DFT results

r²SCAN+D4 predicts that BiGaO3 [Pcca] (remark: without LO-TO splitting) has a highest-frequency Γ mode without LO–TO splitting of 745 1/cm.